Calculated properties

When Mg_Si-C_i in 4H-silicon carbide (No. 186) (4H polytype, charge +1, Cs symmetry, local vibrational mode: the 2nd highest of 8) is calculated with DFT (r2SCAN) (remark: may lie within the host's longitudinal optical band), the ¹²C→¹³C isotope shift of the harmonic frequency for the defect's C atom is -4.1 cm-1, the Δω_harm (²⁴Mg → ²⁶Mg at the defect Mg) is -3.0 cm-1 and the ¹²C→¹³C isotope shift of the harmonic frequency for one C atom 1.89 Å from the defect's Mg is -20.2 cm-1.
When Cd_Ga-Si_Ga in wurtzite gallium nitride (No. 186) (charge 0, C1 symmetry, local vibrational mode: the 4th highest of 10 found about its light atoms, mainly a stretch of N-Si) is calculated with DFT (r2SCAN) (remark: the defect has a further local mode, which wasn't calculated; may lie within the host's longitudinal optical band), the ²⁸Si→³⁰Si isotope shift of the harmonic frequency for the defect's Si atom is -3.5 cm-1 and the harmonic wavenumber shift Δν for ¹⁵N-for-¹⁴N substitution at one nitrogen atom 1.79 Å from the defect's silicon is -9.9 cm-1.
When N on S's site next to interstitial H in 2H-WS2 (P63/mmc) (2H polytype, at the measured lattice, charge 0, C3v symmetry, local vibrational mode: the 2nd highest of 4, a bend or wag of H across its bond to N, 2-fold degenerate) is calculated with DFT (r2SCAN), the H→D isotope shift of the defect's harmonic vibrational frequency is -208.9 cm-1, the ν(H)/ν(D) (harmonic, H → D at the defect) is 1.299 and the harmonic wavenumber shift Δν for ¹⁵N-for-¹⁴N substitution at the defect's nitrogen atom is -3.3 cm-1.
We ran DFT (r2SCAN) on Zn on Ga's site next to interstitial H in CuAu-I ordered InGaAs2 (P-4m2) (In and Ga in alternate (001) planes (the real alloy is mostly random), charge 0, Cs symmetry, local vibrational mode: the 2nd highest of 3, a bend or wag of H across its bond to As) and found that its H→D isotope shift of the defect's harmonic vibrational frequency is -135.4 cm-1 and its ν(H)/ν(D) (harmonic, H → D at the defect) is 1.379.